Within r2SCAN, ScCuBe4 [No. 216] is found to have a magnetic moment of 0.00 μ_B/atom.